Calculated properties

| formula | symmetry | case | method | remark | result |
|---|---|---|---|---|---|
| Ni4AuSn3 intermetallic | P4/mmm, No. 123 | - | DFT (LDA) | - | density of electronic states g(E) within roughly 0.2 eV on either side of the Fermi level 0.439 states/eV per atom |
| Nb4Au3 intermetallic | P6/mmm, No. 191 | - | vdW-DF-cx | doubtful | density of electronic states g(E) within roughly 0.2 eV on either side of the Fermi level 0.983 states/eV per atom |
| MgLaAlPb2 intermetallic | P3m1, No. 156 | - | HISS | - | density of electronic states g(E) within roughly 0.2 eV on either side of the Fermi level 0.113 states/eV per atom |
| TiP4 | C2/m | on the lattice of VP4 | DFT-r2SCAN | - | density of electronic states g(E) within roughly 0.2 eV on either side of the Fermi level 0.403 states/eV per atom; direction-averaged Drude plasma frequency 3.998 eV; bulk resistivity × MFP, directional mean 16.09 10⁻¹⁶ Ω m² |
| MgRuIn intermetallic | Pmmm, No. 47 | - | SCAN | - | density of electronic states g(E) within roughly 0.2 eV on either side of the Fermi level 0.645 states/eV per atom; average electron speed at the Fermi level 4.410 10⁵ m/s |
| Hf2ZrRh intermetallic | P4/mmm, No. 123 | - | HSEsol+SOC | - | density of electronic states g(E) within roughly 0.2 eV on either side of the Fermi level 0.676 states/eV per atom; average electron speed at the Fermi level 4.108 10⁵ m/s |
| BaLaCu2Zn2 intermetallic | P-3m1, No. 164 | - | DFT-r2SCAN | - | density of electronic states g(E) within roughly 0.2 eV on either side of the Fermi level 0.645 states/eV per atom; direction-averaged Drude plasma frequency 4.309 eV; basal-plane Drude plasma energy ħω_p 4.840 eV; c-axis unscreened plasma energy 2.977 eV; bulk resistivity × MFP, directional mean 15.17 10⁻¹⁶ Ω m²; bulk resistivity × MFP, basal plane 12.40 10⁻¹⁶ Ω m² |
| LaPtGe3 (lanthanum platinum germanide) | I4mm, No. 107 | -1.5% axial strain in the [001] direction | DFT-r2SCAN | - | density of electronic states g(E) within roughly 0.2 eV on either side of the Fermi level 0.263 states/eV per atom; E_strained − E_unstrained 1.862 meV/atom; uniaxial stress σ (positive in tension) -1.948 GPa |
| Hf4CO3 | P4/mmm, No. 123 | - | LAK | - | density of electronic states g(E) within roughly 0.2 eV on either side of the Fermi level 0.403 states/eV per atom |
| Ca2RuN2 (calcium ruthenium nitride) | I4/mmm, No. 139 | - | DFT-PBEsol | doubtful | density of electronic states g(E) within roughly 0.2 eV on either side of the Fermi level 0.607 states/eV per atom |
| Bi2O2Te | I4/mmm, No. 139 | biaxially strained by +1.6% in the (110) plane, cell otherwise fixed | MN12-L | - | density of electronic states g(E) within roughly 0.2 eV on either side of the Fermi level 0.051 states/eV per atom |
| LaRu2SiAs | I4mm, No. 107 | at 4 GPa | DFT-HSE06 | - | density of electronic states g(E) within roughly 0.2 eV on either side of the Fermi level 0.320 states/eV per atom |
| Hf3CN2 | Immm, No. 71 | - | OFR2 | - | density of electronic states g(E) within roughly 0.2 eV on either side of the Fermi level 0.255 states/eV per atom |
| WC-type ZrS | P-6m2 | - | r2SCAN+SOC | - | density of electronic states g(E) within roughly 0.2 eV on either side of the Fermi level 0.082 states/eV per atom |
| Ti2ZrS4Se2 | P3m1, No. 156 | - | LDA (VWN) | - | density of electronic states g(E) within roughly 0.2 eV on either side of the Fermi level 0.212 states/eV per atom |
| Au7Sn intermetallic | Fm-3m, No. 225 | - | LDA (VWN) | - | density of electronic states g(E) within roughly 0.2 eV on either side of the Fermi level 0.309 states/eV per atom |